CdSnO3 (C2/m, No. 12), -1% isotropic strain within the (001) plane
functional: PBE
electron effective mass m*: 0.17 m0

Ge2SbScTe5 (P3m1, No. 156)
functional: SCAN
electron effective mass m*: 0.29 m0

Ta2O5 (Pmm2, No. 25), +2% isotropic strain within the (100) plane
functional: PBE
electron effective mass m*: 0.58 m0

MgPb4S3Se2 (Cm)
functional: PBEsol
electron effective mass m*: 0.22 m0

GaB5N4P2 (Cm, No. 8)
functional: PBE+D3(BJ)
electron effective mass m*: 0.84 m0

ZnHfF6 (Fm-3m, No. 225)
functional: PBE
electron effective mass m*: 0.59 m0

Sn2AlTaO6 (P4/mmm, No. 123)
functional: PBE
remark: doubtful
electron effective mass m*: 0.42 m0

YSc4In3N8 (Pm), +2% biaxial strain in the (001) plane
functional: revPBE
electron effective mass m*: 0.36 m0

MgGeO2 (C2/m, No. 12)
functional: LDA
remark: doubtful: it relaxed to a cell whose proportions differ from the given one's by over 8%
electron effective mass m*: 0.63 m0

MgZnO2 (Cm, No. 8)
functional: PBEsol
electron effective mass m*: 0.27 m0

MoS2, 2D sheet, uniaxially strained by +3% along a shortest lattice vector, transverse dimensions unchanged
functional: PBEsol
electron effective mass m*: 0.41 m0

In2Ga2AlP5 (R3m)
functional: PBE+D3(BJ)
electron effective mass m*: 0.10 m0